Computed values

1. La4Cu2Au5 (space group P2/m): DFT (r2SCAN) average La Bader charge 1.59 e, average Cu Bader charge -0.49 e, average Au Bader charge -1.07 e